Computed values

[r2SCAN] Hf3CSb in Cmcm: electronic density of states near the Fermi level (within about 0.2 eV) = 0.393 states/eV per atom
[HISS] CaNi2In2 (100) surface in I4/mmm, 6.5 Å thick: electronic density of states near the Fermi level (within about 0.2 eV) = 0.336 states/eV per atom
[rev-vdW-DF2] Hf3S2Se2Te2 in C2 (remark: doubtful: the gap is so narrow that the bands may be crossed or inverted): computed smallest direct gap = 0.795 eV
[r²SCAN+D3(BJ)-ATM] Cs2RhF4Cl2 (100) surface in I4/mmm, 6.9 Å thick: surface energy σ = 0.22 J m⁻²
[optB88-vdW] SrYAuSe3 (010) surface in P2_1/m, 10.2 Å thick: EA = 4.28 eV
[r2SCAN] SrSnGeO5 in C2/c, H_i⁰, relative to the pure elements, supercell of 32 atoms (remark: doubtful: it includes the strain energy of another functional's geometry): defect formation energy = 1.82 eV
[r²SCAN+SOC] Ti3Co2Pd2As4 in Pm, Ir_Pd (10-fold site), 1 out of 6: electronic density of states near the Fermi level (within about 0.4 eV) = 0.645 states/eV per atom
[HISS+SOC] Sr2ZnPBi in P21/m: computed smallest direct gap = 0.881 eV, hole effective mass (harmonic mean over directions) = 0.150 m_e
[r2SCAN] Ti6CuZn in P4/mmm, Vac_Ti⁰ (next to 8 Ti and 4 Zn), calculated in a cell of 32 atoms: electronic density of states near the Fermi level (within about 0.4 eV) = 1.322 states/eV per atom
[PBEsol] Ba3Mg4Zn4 in I-42m, Sr substituting for Ba, 1 in 9: substitution energy E_sub = 0.06 eV
[PBEsol] Ca2Ni2GaC in Immm: incompressibility = 84 GPa
[r²SCAN+rVV10] La2WO6 in P2_1/c, Cl_O (site 2 of 3), Cl doping level: 4.17% (remark: doubtful: differences from other cells or methods may come from unequal k-meshes, smearings or other settings): largest local magnetic moment (spin contribution) = 0.410 μ_B
[GAM] Au3In2Bi (010) surface in Cmcm, 7.7 Å thick (remark: doubtful: it includes the strain energy of another functional's geometry): surface energy σ = 0.41 J m⁻²
[r2SCAN] TiTa in Cmmm: electronic density of states near the Fermi level (within about 0.2 eV) = 1.560 states/eV per atom
[PBEsol] Ta3Pd7Au2 in I4/mmm, Ti_Ta (next to 12 Pd), 1 out of 6: electronic density of states near the Fermi level (within about 0.4 eV) = 0.461 states/eV per atom
[PBEsol] BaPt2InSn in P2_1/m: electronic density of states near the Fermi level (within about 0.2 eV) = 0.586 states/eV per atom, shear modulus (VRH average) = 18.48 GPa, modulus of elasticity (Hill average) = 51.88 GPa, νH = 0.404, polycrystalline longitudinal elastic wave velocity vl = 3.281 km s⁻¹, transverse wave speed cT in a polycrystalline solid = 1.318 km s⁻¹
[PET-OMat-S (machine-learned potential)] Mg4Pd5Au (101) surface in P4/mmm, 12.6 Å thick: surface energy σ = 1.28 J m⁻²
[PBEsol] Ca2LaYGa4Si4 in C2/m: volume per atom = 20.7 Å³ per atom
[r2SCAN] ordered Sn0.4Ge0.6S0.4Se0.6 in Cm, Pb_Ge (site 1 of 3), 1 out of 9 (remark: doubtful: the cells may differ in a second way, such as a distortion that only some of them made, so their differences needn't come from the stated change): substitution energy E_sub = -1.14 eV
[r2SCAN] Cs2LiSb in Cmcm, Ge substituting for Sb, 1 in 8: total magnetic moment per cell = 1 μ_B, largest local magnetic moment (spin contribution) = 0.290 μ_B
[r2SCAN] SrMg5In6 in Cmmm: enthalpy of formation = -0.19 eV/atom
[r2SCAN] Ca4InSnGe4 in P4/m: electronic density of states near the Fermi level (within about 0.4 eV) = 0.387 states/eV per atom
[r²SCAN+SOC] SrScP (100) surface in P4/nmm, 4.2 Å thick: electron work function = 3.14 eV
[r2SCAN] ScPd4Au3 in I4/mmm, (100) surface, 8.2 Å film: average nearest-neighbor distance ⟨dNN⟩ = 2.745 Å, slab thickness d between the centres of the outermost atoms = 6.268 Å, minimum atomic pair distance r_min = 2.686 Å